transition-state theory on HSE06-D3(BJ)//r²SCAN+rVV10 run on α-cristobalite SiO₂(101) with 4.9 single Si-OH groups per nm², reaction O-Si(nPr)(OMe)2* + H2O → O-Si(nPr)(OH)(OMe)* + MeOH (co-reactant's ligand exchange; following O-H* + Si(nPr)(OMe)3 → O-Si(nPr)(OMe)2* + MeOH; the grafted Si is bonded to one O of the surface), 1.63 nm² cell (remark: r2SCAN+rVV10 missed its lab check on barriers; a higher saddle may lie on the way) finished: lg(k/s⁻¹), adsorbed state → TS, at 300 °C = -0.2, lg(k/s⁻¹), adsorbed state → TS, at 400 °C = 1.5
transition-state theory on r²SCAN+rVV10 run on H-covered Si(110), reaction SnCl4(g) + H* → SnCl3* + HCl(g) (exchange with a surface group; the two bonds swap partners) at a surface Si atom, 1.25 nm² cell (remark: not checked against measurements) finished: lg(k/s⁻¹), adsorbed state → TS, at 800 °C = 4.9
transition-state theory on HSE06-D3(BJ)//r²SCAN+rVV10 run on otherwise H-terminated Si(001)-(2×1) with a top layer of Ge, reaction SiH2* → Si* + H2(g) (elimination from an adsorbed fragment; the group's H leaves with one of its own H atoms) bridging the two atoms of one dimer (Ge and Ge), 2.36 nm² cell (remark: not checked against measurements; a higher saddle may lie on the way) finished: log10 of k in 1/s for the activated step at a temperature of 400 °C = 0.0, log10 of k in 1/s for the activated step at a temperature of 600 °C = 3.0, log10 of k in 1/s for the activated step at a temperature of 800 °C = 4.8, log10 of k in 1/s for the activated step at a temperature of 1000 °C = 6.1
transition-state theory on r²SCAN+rVV10 run on otherwise H-terminated 4H-SiC(000-1) with bilayer steps, reaction CH3* + H* → CH4(g) (recombinative desorption) at an atom of a step's edge and the lower terrace's nearest (Si-CH3 and C-H), 2.62 nm² cell (remark: this method missed its lab check on barriers; a state with two lone dangling bonds may have a lower, spin-polarized form) finished: log10 of k in 1/s for the activated step at a temperature of 1100 °C = 2.0, log10 of k in 1/s for the activated step at a temperature of 1350 °C = 3.8, log10 of k in 1/s for the activated step at a temperature of 1600 °C = 5.2